triclinic Cs2NiPt3Ge4 [P1], (0 1 0) face, treated as non-magnetic / r²SCAN / specific surface energy: 0.3 J/m2
orthorhombic SrCaHf2O6 [Pmc21], (1 0 0) face / r2SCAN+rVV10 / specific surface energy: 1.5 J/m2